## B20 cobalt monosilicide (space group P213, cubic), neutral vacancy on the silicon sublattice
r²SCAN with the RPA's correction results
energy of a vacancy of the most electronegative element with the RPA's correction: 1.85 eV